First-principles data

Q: What does transition-state theory on r2SCAN+rVV10 give for the reaction Mo(CO)6 → Mo(CO)5* + CO at a full inhibitor layer of trimethoxy(propyl)silane (bound by Si(nPr)(OMe)3 + H* → SiC5H13O2* + CH4O; 2.8 per nm²) on a-SiO2 (4.1 OH/nm²) (1.45 nm² slab cell, gas phase at 10 Pa) (remark: not checked against measurements; from a constrained structure, not a true saddle; one patch of a glass that a learned potential made; the slab has a lower form; with estimated vibrations)?
A: The log10 of the prefactor of the reaction from the adsorbed state in s⁻¹ (250 °C) is 12.1 and the log10 of the rate constant of the reaction from the adsorbed state in s⁻¹ (250 °C) is -22.4.

Task: estimate the transition-state theory on r2SCAN+rVV10 result for the reaction [C2H5O]* + Ru(EtCp)2 → EtCp* + [C2H5O]Ru(EtCp) (Ru(EtCp)2 = bis(ethylcyclopentadienyl)ruthenium) at a full inhibitor layer of ethanol (bound by EtOH + OH* → C2H5O* + H2O; 5.4 per nm²), less one molecule per cell, on a-Al2O3 (7.2 OH/nm²) (1.11 nm² slab cell, gas phase at 10 Pa) (remark: not checked against measurements; a higher saddle may lie on the way; from a constrained structure, not a true saddle; one patch of a glass that a learned potential made; the products lie above the transition state; the slab has a lower form; with estimated vibrations).
Answer: log10 of the prefactor of the reaction from the adsorbed state in s⁻¹ (250 °C) 11.9 and log10 of the rate constant of the reaction from the adsorbed state in s⁻¹ (250 °C) -29.3

Task: estimate the transition-state theory on r2SCAN+rVV10 result for the reaction [C6H17N2Si]* + Hf(OtBu)4 → OtBu* + [C6H17N2Si]Hf(OtBu)3* (Hf(OtBu)4 = tetrakis(tert-butoxo)hafnium) at a full inhibitor layer of bis(dimethylamino)dimethylsilane (bound by SiMe2(NMe2)2 → SiC6H17N2* + ½ H2; 1.9 per nm²) on pristine Ru(0001) (1.57 nm² slab cell, gas phase at 10 Pa) (remark: not checked against measurements; a structure isn't fully relaxed; from a constrained structure, not a true saddle; with estimated vibrations).
Answer: log10 of the prefactor of the reaction from the adsorbed state in s⁻¹ (250 °C) 11.8 and log10 of the rate constant of the reaction from the adsorbed state in s⁻¹ (250 °C) -25.8

Q: What does transition-state theory on r2SCAN+rVV10 give for the reaction Hf(NMe2)4 → Hf(NMe2)3* + NMe2* (Hf(NMe2)4 = tetrakis(dimethylamido)hafnium) at a full inhibitor layer of butanethiol (bound by BuSH → C4H9* + S* + ½ H2; 2.7 per nm²), less one molecule per cell, on pristine W(110) (1.48 nm² slab cell, gas phase at 10 Pa) (remark: not checked against measurements; with estimated vibrations)?
A: The log10 of the prefactor of the reaction from the adsorbed state in s⁻¹ (250 °C) is 12.8 and the log10 of the rate constant of the reaction from the adsorbed state in s⁻¹ (250 °C) is 6.7.

Task: estimate the transition-state theory on r2SCAN+rVV10 result for the reaction Ru(dmbd)(CO)3 → Ru(dmbd)(CO)2* + CO (Ru(dmbd)(CO)3 = tricarbonyl(2,3-dimethylbutadiene)ruthenium) at a full inhibitor layer of acetylacetone (enol) (bound by Hacac + NH2* → C5H7O2* + NH3; 3.4 per nm²) on a-Si3N4 surface bearing 4.3 NH2 groups and 4.3 NH groups per nm² (1.16 nm² slab cell, gas phase at 10 Pa) (remark: not checked against measurements; a structure isn't fully relaxed; from a constrained structure, not a true saddle; its edge-sharing tetrahedra may be unusually reactive; one patch of a glass that a learned potential made; the slab has a lower form; with estimated vibrations).
Answer: log10 of the prefactor of the reaction from the adsorbed state in s⁻¹ (250 °C) 14.2 and log10 of the rate constant of the reaction from the adsorbed state in s⁻¹ (250 °C) -59.7

Task: estimate the transition-state theory on r2SCAN+rVV10 result for the reaction Hf(NEtMe)4 → Hf(NEtMe)3* + NEtMe* (Hf(NEtMe)4 = tetrakis(ethylmethylamido)hafnium) at a full inhibitor layer of 3-hexyne (bound by hexyne → C6H9* + ½ H2; 2.7 per nm²), less one molecule per cell, on pristine Cu(111) (1.48 nm² slab cell, gas phase at 10 Pa) (remark: not checked against measurements; the inhibitors move aside, over an unknown barrier; with estimated vibrations).
Answer: log10 of the prefactor of the reaction from the adsorbed state in s⁻¹ (250 °C) 10.9 and log10 of the rate constant of the reaction from the adsorbed state in s⁻¹ (250 °C) -9.7

Task: estimate the transition-state theory on r2SCAN+rVV10 result for the reaction HfCl4 → HfCl3* + Cl* at a full inhibitor layer of butanethiol (bound by BuSH → C4H9S* + ½ H2; 5.9 per nm²) on pristine Mo(110) (1.54 nm² slab cell, gas phase at 10 Pa) (remark: not checked against measurements; from a constrained structure, not a true saddle; the inhibitors move aside, over an unknown barrier; the top may be a constrained point on the way into the layer; with estimated vibrations).
Answer: log10 of the prefactor of the reaction from the adsorbed state in s⁻¹ (250 °C) 12.8 and log10 of the rate constant of the reaction from the adsorbed state in s⁻¹ (250 °C) -20.0

Q: What does transition-state theory on r2SCAN+rVV10 give for the reaction [C4H9S]* + Hf(NMe2)4 → NMe2* + [C4H9S]Hf(NMe2)3 (Hf(NMe2)4 = tetrakis(dimethylamido)hafnium) at a full inhibitor layer of butanethiol (bound by BuSH → C4H9S* + ½ H2; 5.6 per nm²) on bare TiN(100) slab (1.78 nm² slab cell, gas phase at 10 Pa) (remark: not checked against measurements; from a constrained structure, not a true saddle; its electronic state is in doubt; the reference layer relaxed to a lower form; with estimated vibrations)?
A: The log10 of the prefactor of the reaction from the adsorbed state in s⁻¹ (250 °C) is 7.8 and the log10 of the rate constant of the reaction from the adsorbed state in s⁻¹ (250 °C) is -55.3.